rubidium cobalt rhodium chloride RbCo2RhCl8 (space group R-3) by r2SCAN+U+rVV10 => total magnetic moment per atom 0.50 μ_B/atom
intermetallic Sc3Mg8 (space group R-3m) by r2SCAN meta-GGA => total magnetic moment per atom 0.00 μ_B/atom
Gd2FeCo2 (space group Immm) by r2SCAN meta-GGA => total magnetic moment per atom 2.18 μ_B/atom
cubic dirubidium hexafluoromanganate by r2SCAN+U => total magnetic moment per atom 0.33 μ_B/atom
PtSrSbO6 (space group P312) by r2SCAN meta-GGA => total magnetic moment per atom 0.11 μ_B/atom
intermetallic La3MgIn3 (space group C2/m) by r2SCAN meta-GGA => total magnetic moment per atom 0.08 μ_B/atom
gadolinium tungsten boride GdWB4 (space group Pbam) by r2SCAN meta-GGA => total magnetic moment per atom 1.17 μ_B/atom
thallium copper americium selenide TlCuAmSe3 (space group Cmcm) by r2SCAN+rVV10 => total magnetic moment per atom 0.00 μ_B/atom
cerium iron hydride Ce2Fe17H3 (space group R-3m) by r2SCAN meta-GGA => total magnetic moment per atom 1.83 μ_B/atom
mercury indium neptunium chloride HgIn2NpCl6 (space group R3) by r2SCAN+U => total magnetic moment per atom 0.30 μ_B/atom
Eu2Cu6P5 (space group I4/mmm) by r2SCAN meta-GGA => total magnetic moment per atom 1.05 μ_B/atom
intermetallic CaSc5In3 (space group P63/mcm) by r2SCAN meta-GGA => total magnetic moment per atom 0.20 μ_B/atom